First-principles data

We ran DFT-r2SCAN on Ga2Ir2MgSc [P-3m1] and found that its Fermi-level DOS including spin-orbit effects is 0.23 per eV per atom.
We ran r2SCAN+rVV10 on C6H13FO5 [P21] and found that its energy above hull (E_hull) is 197 meV per atom, its atomisation energy per atom is 4.28 eV/atom and its theoretical density is 1.64 g/cm3.
We ran DFT-r2SCAN on Er2Ni2Ga [Immm] and found that its magnitude of CQ(Ga) is 23.1 MHz and its highest Ga NQR frequency is 12.6 MHz.
We ran DFT-r2SCAN on Ga4ZnPt3Ba2 [P-4m2] and found that its 4s orbital population per Ga atom (occupied states) is 1.4, its mean energy of the filled gallium 4s states measured from the Fermi level is -6.30 eV, its 4p orbital population per Ga atom (occupied states) is 2.4 and its mean energy of the filled gallium 4p states measured from the Fermi level is -3.02 eV.
When double perovskite Ca2NaIO6 is calculated with DFT-r2SCAN, the Vzz at the Na nucleus is -0.51 ×10²¹ V/m², the EFG asymmetry parameter η at the Na site is 0.36, the magnitude of CQ(Na) is 1.28 MHz, the highest Na NQR frequency is 0.653 MHz, the Vzz at the Ca nucleus is -2.62 ×10²¹ V/m² and the EFG asymmetry parameter η at the Ca site is 0.80.
We ran DFT-r2SCAN on AlSc [P4/mmm] and found that its incompressibility is 81 GPa.
We ran DFT-r2SCAN on AmTeO5 [P-1] and found that its effective mass of electrons is 31.00 m₀.
We ran r2SCAN+rVV10 on C17H10BrNO4 [P21] and found that its me*[010] is 9.4 m₀ and its electron mass in a direction 11° away from the perpendicular to the b–c plane is 25 m₀.
When La6Ge2SiSe3 [C2/m] is calculated with r2SCAN+rVV10, the reflectivity at 450 nm is 34 %, the reflectivity at 550 nm is 29 %, the reflectivity at 633 nm is 31 % and the reflectivity at 650 nm is 32 %.
We ran r2SCAN+U on Np2Cs2O7 [Pbam] and found that its magnetic moment is 0.00 Bohr magnetons per atom.
When Rh2NiLa6 [P21/c] is calculated with DFT-r2SCAN, the average volume of lanthanum atoms by Bader partitioning is 30.1 Å3, the average volume of nickel atoms by Bader partitioning is 24.4 Å3 and the average volume of rhodium atoms by Bader partitioning is 32.5 Å3.
When Mg5Y [P4/mmm] is calculated with DFT-r2SCAN, the modulus of rigidity is 26.3 GPa, the E is 64.8 GPa, the Poisson ratio is 0.23, the theoretical density is 2.41 g/cm3, the K is 40.6 GPa and the Ranganathan–Ostoja-Starzewski anisotropy index is 2.5.
When Au3Mg3Sr [P63/m] is calculated with DFT-r2SCAN, the average volume of strontium atoms by Bader partitioning is 18.1 Å3, the average volume of magnesium atoms by Bader partitioning is 9.7 Å3 and the average volume of gold atoms by Bader partitioning is 38.1 Å3.
We ran DFT-r2SCAN on In3Zr2 [P4/m] and found that its reflectivity at 450 nm is 52 %, its reflectivity at 550 nm is 51 %, its reflectivity at 633 nm is 51 % and its reflectivity at 650 nm is 52 %.
We ran DFT-r2SCAN on Ba2NbO(PO4)2F [P21] and found that its electron DOS effective mass is 4.5 m₀, its effective density of states at the conduction band edge at 300 K is 2.4e+20 per cm³, its energy distance from the lowest conduction band to the next is 0.29 eV, its valence-band hole effective mass is 8.2 m₀, its density of states effective mass of holes is 7.0 m₀ and its effective density of states in the valence band at 300 K is 4.6e+20 per cm³.
We ran DFT-r2SCAN on CuYCaSi3 [Fmmm] and found that its 4d orbital population per Y atom (occupied states) is 2.2, its mean energy of the filled yttrium 4d states measured from the Fermi level is -2.43 eV, its 3d orbital population per Cu atom (occupied states) is 9.7, its mean energy of the filled copper 3d states measured from the Fermi level is -3.91 eV, its 3p orbital population per Si atom (occupied states) is 3.3 and its mean energy of the filled silicon 3p states measured from the Fermi level is -3.34 eV.